Co→Rh substitution (Co in place of Rh) at the Σ3 (111)[1-10] symmetric tilt GB in CsCl-structure RhAl, substituting on the most compressed Rh site, one solute atom per 0.61 nm² | r²SCAN (remark: not checked against measurements) | bulk-to-segregation-site energy difference for the solute, substitutional in bulk RhAl as reference (negative = exothermic segregation) 0.09 eV
S_Rh substitutional defect at the coincidence interface between RhAl(110) and O-terminated SiO<sub>2</sub>(0001) (α-quartz), one solute atom per 1.25 nm², matched at 10:6 surface cells, rotated by 0°, SiO2 strained by 0.9% and -1.1% | RPBE (remark: not checked against measurements; an idealized interface, with no sites tried inside the SiO2; the partner has distorted) | segregation energy at the most stable site, relative to a substitutional site in bulk RhAl (negative = favorable segregation) -5.16 eV